Simulation summary

## TiSiC2 (P3m1), boron-for-silicon substitution, 1 in every 9 substituted
LDA results
remark: doubtful
M_tot per cell: 0.000 μB
largest atomic spin magnetic moment: 0.000 μB

## SnPdAuAg(110) surface (F-43m), 13.8 Å thick film
GGA-PBEsol results
remark: doubtful: the cells may differ in a second way, such as a distortion that only some of them made, so their differences needn't come from the stated change
surface formation energy: 0.84 J/m²

## K2SiAs2 (Ibam), selenium-for-arsenic substitution, 1 in every 12 substituted
evGW0@r²SCAN results
calculated energy gap between occupied and unoccupied states: 1.052 eV

## Ir4TaMg3 (P4/mmm), neutral antisite magnesium on the tantalum sublattice, vs. pure elements, 32 atoms/cell
OFR2 results
remark: doubtful: it includes the strain energy of another functional's geometry
formation energy E_f: 1.95 eV

## Ga2ScY2 (P4/mbm), tin-for-gallium substitution, 1 in every 12 substituted
HSE results
N(E) within ~0.4 eV of E_F: 0.580 states/eV per atom

## Ge4STe3 (Cm), neutral sulfur-site vacancy (site 1 of 2), vs. pure elements, 32 atoms/cell
r²SCAN results
formation energy E_f: 1.74 eV

## Y2MgBaO5(100) surface (Immm), 5.6 Å thick film
HSE12 results
conduction band minimum below the vacuum level: 1.39 eV

## Al6Ir5(001) surface (Immm), 6.3 Å thick film
HSE results
work function Φ: 4.83 eV

## MgSn5 (P-62m), (10-10) surface, 14.8 Å film
rev-vdW-DF2 results
remark: doubtful: it includes the strain energy of another functional's geometry
surface formation energy: 0.37 J/m²

## Ag3Pt2 (P2/m)
HSE results
N(E) within ~0.4 eV of E_F: 0.335 states/eV per atom

## Nb5Si2P (Fmmm), neutral niobium-site vacancy (4-fold site), vs. pure elements, 32 atoms/cell
AM05 results
remark: doubtful: it includes the strain energy of another functional's geometry
formation energy E_f: 2.34 eV

## AgTi2 (I4/mmm), palladium-for-silver substitution, 1 in every 9 substituted
LDA results
N(E) within ~0.4 eV of E_F: 0.829 states/eV per atom

## PtPd5Mg2B (I4mm)
LAK results
calculated E_g: 0.00 eV

## Al2Ti8CN5 (P-3m1), oxygen-for-nitrogen substitution (site 3 of 3), doped with 5% oxygen
r²SCAN results
lattice parameter a: 2.992 Å
c lattice constant: 23.43 Å
avg. dopant–NN distance (6 neighbors): 2.189 Å
per-atom volume change ΔV/V_0: 0.106 %

## AgPt2(11-20) surface (P-3m1), 12.4 Å thick film
HSE results
work function Φ: 4.86 eV

## ScPd4Au5 (P-1), (001) surface, 6.1 Å film
WC results
remark: doubtful: it includes the strain energy of another functional's geometry
surface formation energy: 1.62 J/m²

## Ta5VSn2 (P-4m2), Mn substituting for V, 1 in 4
r²SCAN+rVV10 results
remark: doubtful: the cells may be in different spin or electronic states, so their differences needn't come from the stated change
substitutional energy: -0.01 eV

## VYO3(100) surface (Pnma), 8.4 Å thick film
r²SCAN results
largest atomic spin magnetic moment: 1.618 μB

## CsHBr2 (I4/mcm)
GGA-PBEsol results
mean atomic volume: 33.5 A^3/atom

## PbCsCl2Br (P4/mbm)
GGA-PBEsol results
K_0: 22 GPa

## CsKPtTe2 (Imm2)
mBJ results
reciprocal of the direction-averaged inverse hole effective mass: 1.136 m0

## Ga5Ba6N (R-3c), tin-for-gallium substitution (4-fold site), 1 in every 10 substituted
GGA-PBEsol results
remark: doubtful: the average over energy may be far from the value at the Fermi level itself, and can even change the other way
N(E) within ~0.4 eV of E_F: 0.467 states/eV per atom

## Ni4ZnAl3 (P4/mmm), (110) surface, 6.1 Å film
HSE results
remark: doubtful: it includes the strain energy of another functional's geometry
surface formation energy: 1.67 J/m²

## La2RuAlO6 (R-3), (11-20) surface, 8.3 Å film
r²SCAN+D3(BJ)-ATM results
largest atomic spin magnetic moment: 0.655 μB